formula  symmetry  case  method  remark  result
In3Ga2Al3As8  Cm  neutral As-on-Al antisite defect (site 2 of 3), 48-atom cell  r²SCAN  -  mean radial displacement of the defect's first coordination shell (positive outward) 0.142 Å; largest displacement magnitude among host-lattice atoms 0.177 Å
W4TeS7  Pm  -  r2SCAN+rVV10  -  computed band-gap energy 0.00 eV
Sr2PtCu3As4  P-4m2  Pb substituting for As (site 2 of 3), 25% Pb  HSE12s  -  density of states within about 0.4 eV of the Fermi energy 0.281 states/eV per atom
LiBa3SrB3N6  R-3m  -  HSE  doubtful: the cell and its end members may not have kept one structure  ΔH_mix relative to LiSr4B3N6 (Im-3m) and LiBa4B3N6 (Im-3m) 0.548 meV/atom
Hf2TaS2Se4  P3m1  neutral Se-on-S antisite defect (next to 3 Ta), 36-atom cell  mBEEF  -  density of states within about 0.4 eV of the Fermi energy 0.261 states/eV per atom
AuCu5Sn6(11-20)  R-3  7.2 Å film  GGA-PBEsol  -  surface energy σ 0.94 J/m^2
Ru4FeIr4  I4/mmm  -  r²SCAN  doubtful  G_Hill 188.2 GPa; modulus of elasticity (Hill average) 471.5 GPa; single-crystal elastic constant C11 596.2 GPa; single-crystal elastic constant C12 134.9 GPa; single-crystal elastic constant C13 224.4 GPa; single-crystal elastic constant C33 501.0 GPa
TiSn4S5Se5  Cm  -  r2SCAN+D3(BJ)  -  mean layer spacing 6.074 Å
Pb2CdSn2S5(11-20)  R-3m  6.1 Å film  GGA-PBEsol  -  vacuum work function 4.37 eV
CsH2N  P1  neutral missing Cs atom, 52-atom cell  r²SCAN  -  mean radial displacement of the defect's first coordination shell (positive outward) -0.093 Å; largest displacement magnitude among host-lattice atoms 1.078 Å
In4AlP2Sb3(100)  C2  4.9 Å film  PET-MAD-S 1.6 (machine-learned potential)  -  surface energy σ 0.77 J/m^2
BeZnTe2  P-4m2  -  revPBE0  -  computed largest energy gap near the Fermi level 3.167 eV; computed energy gap between occupied and unoccupied states 3.167 eV
Co3Ni3Cu10  Cmmm  -  r²SCAN  doubtful  density of states within about 0.4 eV of the Fermi energy 0.676 states/eV per atom
ordered Ga0.25Al0.75As  Cm  neutral interstitial As, 32-atom cell  LDA  -  computed energy gap between occupied and unoccupied states 0.000 eV
Pb2UCoO6  Fm-3m  -  GGA-PBEsol  -  formation energy -1.78 eV per atom
ZrTiSe4  P2/m  Na substituting for Ti, 25% Na  HSE  -  density of states within about 0.4 eV of the Fermi energy 0.349 states/eV per atom